First-principles data

formula & symmetry & theory & average DOS within approximately ±0.4 eV of the Fermi level [states/eV per atom] \\
\hline
HfZrTiSe$_{6}$ & P3m1, #156 & rev-vdW-DF2 & 0.205 \\